Within r2SCAN meta-GGA, cesium samarium oxide (CsSmO2) (P63/mmc) is found to have an ε_s of 18.1.